{"formula": "metal-ferroelectric-metal stack of (111)-oriented Pca2_1 Hf0.5Zr0.5O2 and Ir(111) electrodes at zero bias", "case": "6 cation planes thick, ordered alloy, fcc Ir strained to fit the film, abrupt single-domain model, polarization counted from cubic fluorite, with 1/2 F added for each outermost cation at its top interface, polarized away from the top interface", "xc": "r²SCAN+rVV10", "remark": "not checked against measurements; includes any change in the interface's reconstruction", "energy change from the stoichiometric interface (relative to F2 at 0 K, uncorrected) [eV per F added]": -2.74}
{"formula": "a shorted capacitor of polar (Pca21) Hf0.5Zr0.5O2 (001) between RuAl(110) electrodes", "case": "8 cation planes thick, ordered alloy, CsCl-type RuAl strained to fit the film, abrupt single-domain model, polarization counted from cubic fluorite, with 1/2 F added for each outermost cation at its top interface, polarized away from the top interface", "xc": "RPBE on r²SCAN+rVV10 geometries", "remark": "not checked against measurements; includes any change in the interface's reconstruction", "energy change from the stoichiometric interface (relative to F2 at 0 K, uncorrected) [eV per F added]": -3.15}